DFT results

DFT (r2SCAN) predicts that Mn3NiSb3 in Pnma has a volume of 18.9 Å³/atom.